DFT results

the reaction cyclo[C(CH2CH3)(SiI2)CHCHCHCH]* → cyclo[C(CH2CH3)(SiI)CHCHCHCH]* + I* on Co/Si-terminated CoSi2(110)
functional: optB88-vdW//rev-vdW-DF2
remark: the same calculation in rev-vdW-DF2 missed its lab check; the top lies below the separated reactants or products
activation barrier from the adsorbed reactant: -0.08 eV

reaction Ir(MeCp)(chd)* → Ir(cyclo[C(CH2)CHCHCHCH])(chd)* + H* on Ir(111) precovered with 5.6 CO per nm², 1.61 nm² cell, chd: 1,3-cyclohexadiene
functional: optB88-vdW//rev-vdW-DF2
remark: the same calculation in rev-vdW-DF2 missed its lab check on clean surfaces' barriers; includes a transfer of charge that depends on the cell, and is probably overstated
activation barrier from the adsorbed reactant: 0.84 eV

dissociation of adsorbed MoOF4 into adsorbed MoOF3 and F on F-precovered Mo(110) (10.7 F atoms per nm²), surface cell area 1.12 nm²
functional: RPBE//rev-vdW-DF2
remark: the layer rearranges into a higher form than its reference, and a lower one may exist; an adsorbed state may be short-lived; the layer has a lower arrangement that the search missed
activation barrier from the adsorbed reactant: 0.16 eV

decomposition of adsorbed Al(CH3)2 to adsorbed Al(CH3) and adsorbed CH3 on the Rh(100) surface
functional: RPBE//rev-vdW-DF2
remark: the saddle is mainly another motion than the bond's breaking
activation barrier from the adsorbed reactant: 0.14 eV

reaction Ru(cymene)(tmm)* → Ru(cymene)* + tmm* on Ru(0001) precovered with 5.0 H per nm², 1.59 nm² cell, cymene: p-cymene, tmm: trimethylenemethane
functional: rev-vdW-DF2
remark: this method missed its lab check on clean surfaces' barriers; the search may have missed a lower arrangement of the layer; DFT didn't follow the whole path
activation barrier from the adsorbed reactant: 0.92 eV

decomposition of adsorbed SiHCl3 to adsorbed SiCl3 and adsorbed H on silicon-terminated C54 TiSi2(111) with 5.9 preadsorbed iodine atoms per square nanometer, surface cell area 1.36 nm²
functional: RPBE//rev-vdW-DF2
remark: the layer has a lower arrangement that the search missed; the barrier may be too high, as the path starts above the reactants' lowest state; the surface itself rearranges; the layer rearranges into a higher form than its reference, and a lower one may exist; the reactant is unbound in this method, so this means little
activation barrier from the adsorbed reactant: 2.58 eV

dissociation of adsorbed CH3C(CH2)NH into adsorbed CH2C(CH2)NH and H on the Hf/N-terminated HfN(100) surface
functional: r2SCAN+rVV10//rev-vdW-DF2
remark: the same calculation in rev-vdW-DF2 missed its lab check
activation barrier from the adsorbed reactant: 1.15 eV

CCHCCC* dissociation into CCHCC* and C* on the Al/Ru-terminated RuAl(110) surface
functional: rev-vdW-DF2
remark: this method missed its lab check
activation barrier from the adsorbed reactant: 1.03 eV

Ni(iPr-amd)2* → Ni(CH3CH(CH3)NC(CH3)NC(CH3)CH3)(iPr-amd)* + H* on Al/Ni-terminated NiAl(110) at a C2H5 precoverage of 4.9 nm⁻², 1.64 nm² cell, iPr-amd: N,N'-diisopropylacetamidinate
functional: rev-vdW-DF2
remark: this method missed its lab check on clean surfaces' barriers; the barrier may be too high, as the path starts above the reactants' lowest state
activation barrier from the adsorbed reactant: 1.65 eV
energy of the transition state relative to the gas-phase reactant: 0.72 eV

Si2H6* dissociation to 2 SiH3* on NiSi(111) (mixed Ni/Si termination) with a PF3 coverage of 2.6 nm⁻², surface cell area 1.16 nm²
functional: optB88-vdW//rev-vdW-DF2
remark: the same calculation in rev-vdW-DF2 missed its lab check on clean surfaces' barriers; the surface itself rearranges; the layer rearranges into a higher form than its reference, and a lower one may exist
activation barrier from the adsorbed reactant: 0.85 eV
reverse activation barrier from the separately adsorbed products: 2.35 eV

the reaction Al(CH3)2Cl* → Al(CH3)2* + Cl* on Al/Rh-terminated RhAl(110) precovered with 5.9 Cl per nm², 1.01 nm² cell
functional: RPBE//rev-vdW-DF2
remark: the layer rearranges into a higher form than its reference, and a lower one may exist; an adsorbed state may be short-lived; only an estimate, as no saddle converged; the reactant is unbound in this method, so this means little
activation barrier from the adsorbed reactant: 0.66 eV

reaction Al(acac)(CH3)* → Al(acac)* + CH3* on Al-terminated Ni2Al3(10-11), acac: acetylacetonate
functional: rev-vdW-DF2
remark: this method missed its lab check; only an estimate, as no saddle converged
activation barrier from the adsorbed reactant: 0.95 eV

SiH2Cl2* → SiH2Cl* + Cl* step on IrSi(011) with Si termination, axes b < a < c, and 5.1 F per nm² preadsorbed, surface cell area 1.57 nm²
functional: rev-vdW-DF2
remark: this method missed its lab check on clean surfaces' barriers; it may split as it lands; only an estimate, as no saddle converged
activation barrier from the adsorbed reactant: 0.72 eV

surface reaction SiH3OCH(CH2N(CH3)2)(CH3)(ads) → SiH2OCH(CH2N(CH3)2)(CH3)(ads) + H(ads) on Ni(111)
functional: RPBE//rev-vdW-DF2
remark: the path may rise further; it probably has a faster way to split; only an estimate, as no saddle converged; the reactant is unbound in this method, so this means little
activation barrier from the adsorbed reactant: 0.53 eV

SiH3CH3* dissociation to CH3* and SiH3* on the silicon-terminated hexagonal MoSi2(10-11) surface
functional: RPBE//rev-vdW-DF2
remark: the reactant is unbound in this method, so this means little
activation barrier from the adsorbed reactant: 1.93 eV